{"compound": "α-cristobalite SiO2(101) with 4.9 single silanols per nm²", "system": "band of the O-H stretch of OH bonded to Si (one mode per cell) at the reacting site after the step O-HfCl3* + MeNH2 → O-HfCl2(NHMe)* + HCl (earlier: HfCl4 binds at O-H and loses Cl as HCl), 1.6 nm² cell", "method": "DFT (PBEsol)", "remark": "another conformer than in r2SCAN+rVV10; the product may have lower forms", "mean bond distance of the stretching bonds [Å]": 0.976}
{"compound": "adsorbate-free Mo(110)", "system": "band of the antisymmetric C-H stretch of CH3 bonded to three Mo (the higher in wavenumber of 2 such; one mode per cell) at the reacting site before the step Me* + H* → CH4 (earlier: CH4 dissociates at a bond to H), A_cell = 1.1 nm²", "method": "rev-vdW-DF2", "mean bond distance of the stretching bonds [Å]": 1.121}